First-principles data

ordered SnSe0.25S1.75 in P3m1 by PBE+D3(BJ) => lattice constant a 7.379 Å, lattice constant c 5.833 Å, density 4.698 g/cm³, mean distance to the nearest neighbour 2.595 Å, mean spacing of the layers 5.833 Å
yttrium indium gallium oxide (Y2InGaO6) in R3 by DFT-PBEsol => bulk modulus 162 GPa